First-principles data

Compound; Space group; System; Method; Unrelaxed defect formation energy [eV]; net moment change [Bohr magnetons]
monoclinic chromium phosphide CrP4; C2/c; neutral missing Cr atom, Cr-rich conditions; DFT (r2SCAN); 2.67; 4
rhombohedral lithium tantalum niobium oxide Li8TaNb7O24; R3; neutral missing Nb atom, Wyckoff position 9b (0.17, 0.83, 0.11), in the Nb-rich limit; DFT (r2SCAN); 19.62; 1